Pb2SeS3 in Fmm2 / DFT-r2SCAN (remark: doubtful: the cell and its end members may not have kept one structure) / mixing enthalpy with respect to I4/mcm PbSe₂ and I4/mcm PbS₂ 10.71 meV per atom